AgLiO [I4/mmm] (initial space group I4̄m2) was studied in DFT (PBE), where its formation energy equals -1.03 eV/atom.

VTaC2 [P4/mmm] was studied in DFT (PBE), where its formation energy equals -0.52 eV/atom.